Compound, Symmetry, Case, Method, Result
CaMgSn2Al, I-4m2, on the lattice of CaMgGa2Al, r2SCAN meta-GGA, mean distance to the nearest neighbour 2.762 Å; mean distance from the Sn site to its 5 nearest neighbours 2.630 Å
W₅Zr₄Ta, "P4/mmm, No. 123", constrained to the TaNb₄W₅ lattice, r2SCAN meta-GGA, mean distance to the nearest neighbour 2.783 Å; mean distance from the Zr site to its 8 nearest neighbours 2.807 Å
TiSeTe, P21/m, on the lattice of HfSeTe, r2SCAN+D3(BJ), mean distance to the nearest neighbour 2.659 Å; mean distance from the Ti site to its 6 nearest neighbours 2.707 Å
AlCo₃Sc₂, "P6₃/mmc, No. 194", constrained to the Sc₂Co₃In lattice, r2SCAN meta-GGA, mean distance to the nearest neighbour 2.649 Å; mean distance from the Al site to its 6 nearest neighbours 2.634 Å
C₅H₃At₂N, "Fmm2, No. 42", constrained to the C₅H₃I₂N lattice, r2SCAN+D3(BJ), mean distance to the nearest neighbour 1.354 Å; mean distance from the At site to its first shell of neighbours 2.222 Å
Pt₂Ag₅, "I4/mmm, No. 139", constrained to the Ag₅Cu₂ lattice, r2SCAN meta-GGA, mean distance to the nearest neighbour 2.765 Å; mean distance from the Pt site to its 13 nearest neighbours 2.864 Å
Nb₂PdSe₆, "C2/m, No. 12", "(100) biaxial strain, ε∥ = -1.5%, ε⊥ = 0", r2SCAN+D3(BJ), mean distance to the nearest neighbour 2.518 Å; shortest distance from Se to its first shell of neighbours 2.444 Å; longest distance from Se to its first shell of neighbours 2.723 Å
zircon-type VLuO₄, "I4₁/amd, No. 141", "+1% strain along the [110] axis, no transverse cell relaxation", r2SCAN meta-GGA, mean distance to the nearest neighbour 1.805 Å; shortest distance from V to its first shell of neighbours 1.713 Å; longest distance from V to its first shell of neighbours 1.713 Å
NiCoAl₃, "P3m1, No. 156", constrained to the Al₃NiPt lattice, r2SCAN meta-GGA, mean distance to the nearest neighbour 2.477 Å; mean distance from the Co site to its 11 nearest neighbours 2.595 Å
Zn₂BaCs₂S₄, "C2/m, No. 12", constrained to the Cs₂BaZn₂Se₄ lattice, DFT (PBEsol), mean distance to the nearest neighbour 2.660 Å; mean distance from the S site to its first shell of neighbours 2.423 Å
MgInSb, "R3m, No. 160", "(0001) biaxial strain, ε∥ = -3.6%, ε⊥ = 0", r2SCAN meta-GGA, mean distance to the nearest neighbour 2.908 Å; shortest distance from Sb to its first shell of neighbours 2.882 Å; longest distance from Sb to its first shell of neighbours 3.210 Å
ordered In₀.₄Ga₀.₆P₀.₈Sb₀.₂, "R3m, No. 160", "-4.5% strain along the [112̄0] axis, no transverse cell relaxation", r2SCAN meta-GGA, mean distance to the nearest neighbour 2.399 Å; shortest distance from In to its first shell of neighbours 2.483 Å; longest distance from In to its first shell of neighbours 2.537 Å